* Ge2Te2Se [Fdd2], (110) surface: band alignment in G0W0 (on r2SCAN's bands) G0W0 ionization potential 6.25 eV, G0W0 electron affinity 3.97 eV
* cubic KTaO3(210) surface: r²SCAN specific surface energy 1.2 J/m2